{"compound": "M'-YTaO4", "space_group": "P2/c", "system": "-1% uniaxial strain along [010]", "method": "GGA-PBEsol", "hole mass (harmonic mean over directions) [m_e]": 1.944}
{"compound": "InGaAlP3", "space_group": "P3m1, no. 156", "method": "GFN1-xTB (tight binding)", "remark": "without LO-TO splitting", "highest zone-center phonon [cm⁻¹]": 388}
{"compound": "MgSnZn2O4", "space_group": "C2/m, no. 12", "method": "GGA-PBE", "formation energy [eV per atom]": -1.5}
{"compound": "Cr2Al5Sn", "space_group": "C2/m, no. 12", "method": "GGA-PBE", "volume [Å³ per atom]": 16}
{"compound": "wurtzite indium nitride", "space_group": "P6_3mc, no. 186", "system": "biaxially strained by -1.5% in the (10-10) plane", "method": "r²SCAN", "lattice constant c [Å]": 5.641, "density [g/cm³]": 6.955, "mean distance to the nearest neighbour [Å]": 2.152, "shortest distance from In to its first shell of neighbours [Å]": 2.152, "longest distance from In to its first shell of neighbours [Å]": 2.160, "strain normal to the (10-10) plane [%]": 1.372, "measured": "unstrained InN (wurtzite, P63mc): c = 5.69 Å (298 K), density 6.88 g/cm³ (300 K)"}
{"compound": "ordered Ta0.5Nb0.5Co3", "space_group": "P-6m2, no. 187", "system": "biaxially strained by +2.4% in the (0001) plane", "method": "GGA-PBEsol", "lattice constant a [Å]": 5.231, "lattice constant c [Å]": 4.045, "density [g/cm³]": 10.87, "mean distance to the nearest neighbour [Å]": 2.493, "shortest distance from Nb to its first shell of neighbours [Å]": 2.575, "longest distance from Nb to its first shell of neighbours [Å]": 2.617}
{"compound": "CSi3", "space_group": "R3m, no. 160", "method": "r²SCAN", "density of states within about 0.2 eV of the Fermi level [states/eV per atom]": 0.155, "mean Fermi velocity [10⁵ m/s]": 6.685}
{"compound": "GdGaO3 (gadolinium orthogallate)", "space_group": "C2/m, no. 12", "method": "GGA-PBE", "calculated band gap [eV]": 2.8}